DFT results

1. dissociation of adsorbed HCOOH into adsorbed HCOO and H on C6H6-precovered Mo(110) (1.7 C6H6 per nm²), A = 1.75 nm²: harmonic transition-state theory on rev-vdW-DF2 (remark: this method missed its lab check on clean surfaces' barriers; any barrier to entering the layer is left out) log10 of the reactive uptake coefficient at 300 °C, excluding site blocking by the layer 0.0
2. the reaction O3* → O2* + O* on Rh(211) precovered with 1.7 (MeCp) per nm², 1.78 nm² cell: harmonic transition-state theory on optB88-vdW//rev-vdW-DF2 (remark: the same calculation in rev-vdW-DF2 missed its lab check on clean surfaces' barriers; the layer has a lower arrangement that the search missed; no saddle was found on the path) log10 of the reactive uptake coefficient at 300 °C, excluding site blocking by the layer 0.0